DFT results

Compound; Space group; Case; Functional; Result
orthorhombic Al₂InPAs₂; Imm2, no. 44; -; PET-OMAD-S (machine-learned potential); formation energy -0.38 eV per atom
SnSSe; -; ultrathin sheet, bilayer, 180° twist, S on top of Se; optB86b-vdW; binding energy of the two layers 0.203 J/m²
rhombohedral ZnCdSSe; R3m, no. 160; -; r2SCAN+D4; formation energy -0.84 eV per atom
Ti4Si3Ge; Pmmm; -; PET-MAD-S 1.6 (machine-learned potential); volume 14.9 Å³ per atom